With r2SCAN, we obtain for Zn3ScN3 (R-3m) a formation energy per atom of -0.63 eV per atom.

Calculations on Cs2Cu2Te7Se (P2_1) with r2SCAN yield a high-frequency dielectric constant ε∞ (r2SCAN) of 10.97.